Calculated properties

TaPd₄Cu₃ (I4/mmm, no. 139) by DFT-r2SCAN => principal EFG component Vzz at the Ta site -8.36 ×10²¹ V/m², electric field gradient asymmetry η at the tantalum nucleus 0.00, size of the Ta NMR quadrupolar coupling CQ 640 MHz, highest pure quadrupole resonance frequency of tantalum 137 MHz, principal EFG component Vzz at the Pd site -5.60 ×10²¹ V/m², electric field gradient asymmetry η at the palladium nucleus 0.67
Pb10ZnCr6Si2O32F2 (P-1) by DFT-r2SCAN => principal EFG component Vzz at the Zn site -4.69 ×10²¹ V/m², electric field gradient asymmetry η at the zinc nucleus 0.46, size of the Zn NMR quadrupolar coupling CQ 13.8 MHz, highest pure quadrupole resonance frequency of zinc 3.99 MHz, principal EFG component Vzz at the Si site -1.42 ×10²¹ V/m², electric field gradient asymmetry η at the silicon nucleus 0.47
Rb₈ThMo₆O₂₄ (C2/c, no. 15) by DFT-r2SCAN => principal EFG component Vzz at the Th site 34.8 ×10²¹ V/m², electric field gradient asymmetry η at the thorium nucleus 0.71, size of the Th NMR quadrupolar coupling CQ 2615 MHz, highest pure quadrupole resonance frequency of thorium 725 MHz
SrRh₂Ga₃ (P6/mmm, no. 191) by DFT-r2SCAN => principal EFG component Vzz at the Sr site 15.1 ×10²¹ V/m², electric field gradient asymmetry η at the strontium nucleus 0.00, size of the Sr NMR quadrupolar coupling CQ 112 MHz, highest pure quadrupole resonance frequency of strontium 18.6 MHz, principal EFG component Vzz at the Rh site 6.35 ×10²¹ V/m², electric field gradient asymmetry η at the rhodium nucleus 0.00